{"formula": "orthorhombic HfNb2TiO8 (100) surface", "sg": "Cmm2", "case": "10.1 Å thick film", "xc": "HSE06", "remark": "doubtful: the cells may differ in a second way, such as a distortion that only some of them made, so their differences needn't come from the stated change", "computed E_gap [eV]": 0.00}
{"formula": "orthorhombic Fe3B (010) surface", "sg": "Pnma", "case": "13.0 Å thick film", "xc": "HSE12s", "computed E_gap [eV]": 0.00}
{"formula": "tetragonal Zr2TiCu (110) surface", "sg": "P4/mmm", "case": "6.5 Å thick film", "xc": "HSE06", "computed E_gap [eV]": 0.00}
{"formula": "Pt2CuZn", "sg": "I4/mmm", "case": "(100) surface, 9.9 Å film", "xc": "LDA", "computed E_gap [eV]": 0.00}
{"formula": "cubic PbSe2 (110) surface", "sg": "Pa-3", "case": "7.6 Å thick film", "xc": "HSE06", "computed E_gap [eV]": 0.00}
{"formula": "Sr2CeO4", "sg": "Pbam", "xc": "sX-LDA", "computed E_gap [eV]": 4.63}
{"formula": "orthorhombic TiRhSi", "sg": "Pnma", "xc": "rev-vdW-DF2", "computed E_gap [eV]": 0.00}
{"formula": "rhombohedral MoCu5", "sg": "R32", "xc": "r2SCAN", "computed E_gap [eV]": 0.00}
{"formula": "tetragonal FePdNi", "sg": "I4mm", "xc": "HSE06", "computed E_gap [eV]": 0.00}
{"formula": "orthorhombic ScZr2Co", "sg": "Pnma", "xc": "HSE06", "computed E_gap [eV]": 0.00}
{"formula": "Li2PbO3", "case": "slab cut parallel to the (010) plane, thickness ~14 Å, Cr replacing the outermost Pb atoms", "xc": "HSE06", "computed E_gap [eV]": 2.31}
{"formula": "W2SnS4Se2", "case": "atomically thin sheet", "xc": "HSEsol", "computed E_gap [eV]": 0.92}